Compound	Symmetry	Case	Theory	Remark	Volume [Å³ per atom]
TaTi<sub>4</sub>C<sub>5</sub>	I4/mmm	+1.6% (100) biaxial strain	DFT (PBE)	-	10.7
FeGa2Te4	P-42m	+2% biaxial strain in the (001) plane	SevenNet-0 (machine-learned potential)	not the ground state	31.8
Ge<sub>3</sub>Si<sub>5</sub>C<sub>4</sub>	Pm	+0.8% (100) biaxial strain	PET-OMAD-S (machine-learned potential)	-	13.5
InGaPAs	P-4m2	+1.5% (001) biaxial strain	DFT-LDA	-	23.8
Ti<sub>2</sub>WMoSi<sub>4</sub>	Pm	-	PET-MAD-S 1.6 (machine-learned potential)	doubtful: it relaxed to a cell whose proportions differ from the given one's by over 8%	14.3
NaBiZr<sub>2</sub>O<sub>6</sub>	R3	-2% (10-10) biaxial strain	DFT (PBEsol)	-	13.2
CuAl7	C2/m	at 3 GPa	EAM (force field)	-	14.5
K2PbCuCl6	Fm-3m	-	MACE-MPA-0 (machine-learned potential)	-	28.8
PdIr	R-3m	+1.2% (0001) biaxial strain	DFT (PBEsol)	-	14.5
CuGaSi	P4/nmm	-	DFT-LDA	-	15.2
B<sub>2</sub>NAs	C2/m	-	GFN1-xTB (tight binding)	-	10.2
CdIn2Se2Te2	C2	+3% uniaxial strain along [100]	DFT (PBE)	-	34.1